First-principles data

Crystal & Space group & System & Method & Result \\
\hline
BaKSb & F$\bar{4}$3m & - & CAM-B3LYP & volume 47.1 Å³/atom \\
InTeF & P-1 & - & vdW-DF & hole mass (harmonic mean over directions) 0.305 m_e \\
cementite-type nickel carbide & - & - & rSCAN & density of states within about 0.4 eV of the Fermi level 0.639 states/eV per atom \\
Hf3Zr3N2 & R32 & at 6 GPa & r2SCAN & volume 17.1 Å³/atom \\
Pd8Li & I4/mmm & - & HSE06 & formation energy -0.16 eV/atom \\
C4H3BrN2 & P21/c & - & optB88-vdW & calculated smallest direct gap 3.238 eV \\
CoIn$_3$ & P4$_2$/mnm & +1.5% uniaxial strain along [110] & PET-OMat-S (machine-learned potential) & energy relative to the unstrained cell 1.172 meV/atom; uniaxial stress, positive in tension 1.202 GPa \\
Ba$_2$CuO$_6$W & I4/mmm & - & r2SCAN & largest spin moment on one atom 0.692 μB \\
Hg$_4$Mg$_3$Se$_7$ & R3m & - & PET-MAD-S 1.6 (machine-learned potential) & shear modulus (Hill average) 14.43 GPa; Young's modulus (Hill average) 39.28 GPa; elastic constant C11 70.22 GPa; elastic constant C12 36.61 GPa; elastic constant C13 33.02 GPa; elastic constant C33 77.16 GPa \\
Hg$_5$S$_3$Se$_2$SnTe & Cm & - & PBEsol & density of states within about 0.4 eV of the Fermi level 0.218 states/eV per atom \\
C$_{18}$H$_{12}$N$_2$O$_2$ & C2 & at 2 GPa & PET-OMat-S+D3(BJ) (machine-learned potential) & lowest optical phonon at the zone centre (negative if imaginary) 50.18 cm⁻¹ \\
MgNb$_2$S$_4$ & Imm2 & at 4 GPa & PBEsol & elastic Debye temperature 346.1 K \\